Simulation summary

compound  symmetry  case  method  remark  result
S4 Sn1 V1  Imma, #74  -  PBEsol  -  total magnetic moment per atom 0.1 Bohr magnetons per atom
(1 0 0) Au1 Pt2 surface  I4/mmm, #139  7.0 Å film  HSE06  doubtful: it includes the strain energy of another functional's geometry  surface energy γ 1.6 J/m²
beryllium selenide  P4/nmm, #129  point defect Va$_{Be}$ (q = 0), 64-atom cell  TASK  doubtful: the moment doesn't fit the electron count, so bands are partly filled on this k-mesh  net spin magnetisation per cell 1.336 μB; maximum local spin moment 0.187 μB
Hf4 In1 N2 Zn1  P$\bar{6}$m2, #187  point defect Va$_{Hf}$ (q = 0) (site 2 of 2), 32-atom cell  HSE06  -  DOS near E$_F$ (about ±0.4 eV) 0.305 states/eV per atom
Ba1 I6 Sr1 Tl2  R3, #146  point defect Va$_{I}$ (q = 0) (site 1 of 2), 30-atom cell  r2SCAN  -  net spin magnetisation per cell 1 μB; maximum local spin moment 0.178 μB
Ag1 Al1 Cu5 Pt1  R3m, #160  -  PBEsol  -  formation energy -0.1 eV atom⁻¹
Hf6 N2 O1  P$\bar{3}$1m, #162  point defect Va$_{Hf}$ (q = 0), 27-atom cell  r²SCAN-L  -  DOS near E$_F$ (about ±0.4 eV) 0.614 states/eV per atom
In3Al3PSb5  P3m1  neutral P-on-Sb antisite (site 2 of 5), 36-atom cell, from the pure elements  WC  -  formation energy -0.3 eV
Ti2V10Cr3Mo  Pmmm  -  HSE06  -  computed energy band gap 0.0 eV
Al5 As1 N1 P3  Imm2, #44  -  r2SCAN  -  computed lowest direct bandgap 1.512 eV
Ni1 S6 Ta2  C2/m, #12  sheet, 2 layers  HSE06+D3(BJ)  -  valence band maximum below the vacuum level 5.9 eV
(1 0 0) Pd2 Ta1 surface  Immm, #71  7.1 Å film  HSE06  doubtful: it includes the strain energy of another functional's geometry  surface energy γ 2.3 J/m²
MgCo4Ge6  I-42m  (001) surface, 4.3 Å film  LDA  -  DOS near E$_F$ (about ±0.2 eV) 0.931 states/eV per atom
HgRhF6  R-3  neutral Hg vacancy, 32-atom cell, from the pure elements  PBEsol  -  formation energy 2.3 eV
Hf2 S5 Se3 Ti2  Pm, #6  -  r²SCAN+D3(BJ)  -  a 6.182 Å; b-axis length 3.570 Å; unit-cell edge length c 11.87 Å
MnFe6Pt2Ni  P4mm  -  PET-OMat-S (machine-learned potential)  -  formation energy 0.0 eV atom⁻¹